DFT results

Hf1 Pd1 Rh1 Zn1 [#119] by DFT-LDA -> density of states within about 0.2 eV of the Fermi energy 0.309 states/eV per atom, mean carrier speed at the Fermi energy 6.534 10⁵ m/s
nickel(IV) oxide [#186], +1.5% equibiaxial strain in (0001) by HSE06+D3 -> a-axis lattice constant 2.802 Å, D_calc 4.908 g/cm³, average nearest-neighbor distance 1.858 Å, minimum first-shell distance around Ni 1.858 Å, longest center-to-vertex distance in the Ni coordination polyhedron 1.858 Å, perpendicular strain ε_⊥ along the (0001) normal -1.197 %
Ag2 Al3 Sr1 [#191] by MS2 -> density of states within about 0.2 eV of the Fermi energy 0.298 states/eV per atom
Ca1 Ga1 In1 La1 [#216] by PBEsol+D3 (remark: without LO-TO splitting) -> ω_max(Γ) 172 cm^-1
Al2 Rh1 S6 Sc1 [#148] by vdW-DF2 -> ΔE_f -1.21 eV/atom
Fe2 Pd1 [#65] by DFT-LDA -> density of states within about 0.2 eV of the Fermi energy 1.563 states/eV per atom, spin polarization near the Fermi level 16.99 %, maximum spin magnetic moment on a single atom 2.404 Bohr magnetons
Mo7 Nb1 Ta4 [#139] by SevenNet-0 (machine-learned potential) -> average volume per atom 16.8 Å^3/atom
Ti3NbGa2N2 [P3m1] by DFT (PBEsol) -> average volume per atom 12.9 Å^3/atom
Hg2 Mg1 S3 [#9], [010] axis strained by +3.6%, remaining dimensions unchanged by r2SCAN meta-GGA (remark: without LO-TO splitting) -> ω_max(Γ) 323 cm^-1
Rb2OsO2F4 [C2/m], +0.75% shear strain between [010] and [100] by r2SCAN+D3(BJ)-ATM -> theoretical E_g (direct) 1.656 eV
TaNbCo3Cu [R3m] by SG4 -> average volume per atom 12.5 Å^3/atom
C5 Nb1 Si3 Ta1 [#156], external pressure of 1.5 GPa by r2SCAN+SOC (remark: doubtful: the average over energy may be far from the value at the Fermi level itself, and can even change the other way) -> density of states within about 0.2 eV of the Fermi energy 0.310 states/eV per atom